DFT results

r²SCAN + SOC gives AgPH₂Se₄ (P1, triclinic) a band gap Eg including spin-orbit coupling (r2SCAN) of 1.81 eV.

r²SCAN gives Ca₆Mg₂₃ (Fm3̄m, cubic) a second-order elastic constant C11 of 48.7 GPa, a second-order elastic constant C12 of 25.0 GPa and a second-order elastic constant C44 of 28.1 GPa.

r²SCAN predicts that Hf2Ti4In2C (Immm) has an average QTAIM atomic volume of Hf of 18.5 Å³, an average QTAIM atomic volume of Ti of 13.1 Å³, an average QTAIM atomic volume of In of 27.8 Å³ and an average QTAIM atomic volume of C of 14.1 Å³.

r²SCAN+U gives Mn₃AsO₈ (P6₃mc, hexagonal) a ρλ figure of merit along the worst transport axis of 62.4 ×10⁻¹⁶ Ω m² and a degree of spin polarization of the current of 100 %.